Computed values

When the 28 In atoms in a-InGaZnO (In:Ga:Zn = 2:1:2) (quenched structure 3, no defects) is calculated with HSE06 on r2SCAN geometries (remark: such values missed their lab check, which had only other elements; a learned potential made the glass), the avg. ¹¹⁵In QCC magnitude (C_Q, all sites) is 204 MHz, the mean abs(C_Q) of ¹¹⁵In (13 sites, In–O CN = 5) is 221 MHz and the mean abs(C_Q) of ¹¹⁵In (15 sites, In–O CN = 6) is 189 MHz. We ran LAK on r2SCAN geometries on the 24 In atoms in low-density a-InGaZnO$_4$ (ρ = 4.75 g/cm³) (quenched structure 1, no defects) (remark: such values missed their lab check, which had only other elements; a learned potential made the glass) and found that its avg. ¹¹⁵In QCC magnitude (C_Q, all sites) is 262 MHz, its mean abs(C_Q) of ¹¹⁵In (18 sites, In–O CN = 5) is 263 MHz and its mean abs(C_Q) of ¹¹⁵In (4 sites, In–O CN = 6) is 235 MHz. When the 40 In atoms in a-InGaZnO (In:Ga:Zn = 5:1:3) (quenched structure 3, no defects) is calculated with LAK on r2SCAN geometries (remark: such values missed their lab check, which had only other elements; a learned potential made the glass), the avg. ¹¹⁵In QCC magnitude (C_Q, all sites) is 197 MHz, the mean abs(C_Q) of ¹¹⁵In (21 sites, In–O CN = 5) is 199 MHz and the mean abs(C_Q) of ¹¹⁵In (18 sites, In–O CN = 6) is 190 MHz. We ran r2SCAN with semicore states on the 36 In atoms in amorphous In-Ga-Zn oxide (In:Ga:Zn = 3:2:1) (defect-free, quenched sample 2) (remark: such values missed their lab check, which had only other elements; a learned potential made the glass) and found that its avg. ¹¹⁵In QCC magnitude (C_Q, all sites) is 231 MHz, its mean abs(C_Q) of ¹¹⁵In (16 sites, In–O CN = 5) is 231 MHz and its mean abs(C_Q) of ¹¹⁵In (18 sites, In–O CN = 6) is 222 MHz. When the 12 In atoms in amorphous In-Zn oxide (In:Zn = 1:5) (defect-free, quenched sample 1) is calculated with LAK on r2SCAN geometries (remark: such values missed their lab check, which had only other elements; a learned potential made the glass), the avg. ¹¹⁵In QCC magnitude (C_Q, all sites) is 191 MHz, the mean abs(C_Q) of ¹¹⁵In (8 sites, In–O CN = 5) is 204 MHz and the mean abs(C_Q) of ¹¹⁵In (4 sites, In–O CN = 6) is 164 MHz. We ran r²SCAN on the 48 In atoms in a-InGaZnO (In:Ga:Zn = 4:1:1) (quenched structure 3, no defects) (remark: such values missed their lab check, which had only other elements; a learned potential made the glass) and found that its avg. ¹¹⁵In QCC magnitude (C_Q, all sites) is 208 MHz, its mean abs(C_Q) of ¹¹⁵In (17 sites, In–O CN = 5) is 242 MHz and its mean abs(C_Q) of ¹¹⁵In (29 sites, In–O CN = 6) is 188 MHz. When the 36 In atoms in amorphous In-Ga-O with In:Ga = 1:1 (quenched structure 4, no defects) is calculated with r2SCAN with semicore states (remark: such values missed their lab check, which had only other elements; a learned potential made the glass), the avg. ¹¹⁵In QCC magnitude (C_Q, all sites) is 235 MHz, the mean abs(C_Q) of ¹¹⁵In (16 sites, In–O CN = 5) is 248 MHz, the mean abs(C_Q) of ¹¹⁵In (15 sites, In–O CN = 6) is 218 MHz and the mean abs(C_Q) of ¹¹⁵In (3 sites, In–O CN = 7) is 170 MHz. When the 18 In atoms in amorphous In-Ga-Zn oxide (In:Ga:Zn = 1:1:2) (defect-free, quenched sample 3) is calculated with r²SCAN (remark: such values missed their lab check, which had only other elements; a learned potential made the glass), the avg. ¹¹⁵In QCC magnitude (C_Q, all sites) is 204 MHz, the mean abs(C_Q) of ¹¹⁵In (11 sites, In–O CN = 5) is 216 MHz and the mean abs(C_Q) of ¹¹⁵In (6 sites, In–O CN = 6) is 193 MHz. When the 12 In atoms in a-InGaZnO (In:Ga:Zn = 1:1:4) (quenched structure 2, no defects) is calculated with r²SCAN (remark: such values missed their lab check, which had only other elements; a learned potential made the glass), the avg. ¹¹⁵In QCC magnitude (C_Q, all sites) is 188 MHz, the mean abs(C_Q) of ¹¹⁵In (5 sites, In–O CN = 5) is 210 MHz and the mean abs(C_Q) of ¹¹⁵In (7 sites, In–O CN = 6) is 173 MHz. When the 42 In atoms in amorphous In-Ga-Zn oxide (In:Ga:Zn = 3:1:1) (defect-free, quenched sample 4) is calculated with LAK on r2SCAN geometries (remark: such values missed their lab check, which had only other elements; a learned potential made the glass), the avg. ¹¹⁵In QCC magnitude (C_Q, all sites) is 205 MHz, the mean abs(C_Q) of ¹¹⁵In (20 sites, In–O CN = 5) is 212 MHz and the mean abs(C_Q) of ¹¹⁵In (22 sites, In–O CN = 6) is 199 MHz. When the 72 In atoms in a-In$_2$O$_3$ (quenched structure 1, no defects) is calculated with HSE06 on r2SCAN geometries (remark: such values missed their lab check, which had only other elements; a learned potential made the glass), the avg. ¹¹⁵In QCC magnitude (C_Q, all sites) is 209 MHz, the mean abs(C_Q) of ¹¹⁵In (35 sites, In–O CN = 5) is 226 MHz and the mean abs(C_Q) of ¹¹⁵In (35 sites, In–O CN = 6) is 194 MHz. When the 28 In atoms in a-InGaZnO (In:Ga:Zn = 2:2:1) (quenched structure 7, no defects) is calculated with r²SCAN (remark: such values missed their lab check, which had only other elements; a learned potential made the glass), the avg. ¹¹⁵In QCC magnitude (C_Q, all sites) is 222 MHz, the mean abs(C_Q) of ¹¹⁵In (9 sites, In–O CN = 5) is 295 MHz and the mean abs(C_Q) of ¹¹⁵In (18 sites, In–O CN = 6) is 181 MHz. We ran LAK on r2SCAN geometries on the 24 In atoms in amorphous In-Ga oxide (In:Ga = 1:2) (defect-free, quenched sample 1) (remark: such values missed their lab check, which had only other elements; a learned potential made the glass) and found that its avg. ¹¹⁵In QCC magnitude (C_Q, all sites) is 229 MHz, its mean abs(C_Q) of ¹¹⁵In (10 sites, In–O CN = 5) is 240 MHz and its mean abs(C_Q) of ¹¹⁵In (11 sites, In–O CN = 6) is 222 MHz. When the 36 In atoms in a-InGaZnO (In:Ga:Zn = 2:1:1) (quenched structure 2, no defects) is calculated with LAK on r2SCAN geometries (remark: such values missed their lab check, which had only other elements; a learned potential made the glass), the avg. ¹¹⁵In QCC magnitude (C_Q, all sites) is 193 MHz, the mean abs(C_Q) of ¹¹⁵In (16 sites, In–O CN = 5) is 203 MHz and the mean abs(C_Q) of ¹¹⁵In (18 sites, In–O CN = 6) is 182 MHz. When a-InGaZnO (In:Ga:Zn = 10:1:1) (defect-free) is calculated with r2SCAN with semicore states (remark: such values missed their lab check, which had only other elements; a learned potential made the glass), the mean absolute C_Q(¹¹⁵In), avg. of 4 quenched samples is 214 MHz, the mean absolute ¹¹⁵In quadrupolar coupling constant C_Q (minimum of 4 quenched samples) is 208 MHz, the mean absolute ¹¹⁵In quadrupolar coupling constant C_Q (maximum of 4 quenched samples) is 218 MHz and the scatter (1σ) of the mean size of the quadrupole coupling C_Q of ¹¹⁵In (over 4 quenched samples) is 4 MHz.